Compound & System & Functional & Result \\
\hline
CH3CH(CH3)NCCH3 adsorbed on Al-terminated θ-CuAl2(001) & - & rev-vdW-DF2 & shortest bond from adsorbate C to surface Al 2.08 Å; shortest bond from adsorbate N to surface Al 1.89 Å; longest C-C bond length within the adsorbate 1.54 Å; longest C-N bond length within the adsorbate 1.47 Å \\
CH2CC adsorbed on Al-terminated Al3Ta(110) & - & rev-vdW-DF2 & shortest bond from adsorbate C to surface Al 1.97 Å; shortest bond from adsorbate C to surface Ta 2.34 Å; longest C-C bond length within the adsorbate 1.41 Å; C-H bond length within the adsorbate 1.10 Å \\
CH3N(CH2)CH2 adsorbed on Al-terminated RuAl(100) & - & rev-vdW-DF2 & shortest bond from adsorbate C to surface Al 2.07 Å; shortest bond from adsorbate N to surface Al 2.05 Å; longest C-N bond length within the adsorbate 1.53 Å \\
CH3 adsorbed on Al/Ni-terminated NiAl(110) precovered with 8.5 CH3 per nm² & 0.94 nm² cell & rev-vdW-DF2 & shortest bond from adsorbate C to surface Al 2.04 Å; longest C-H bond length within the adsorbate 1.10 Å \\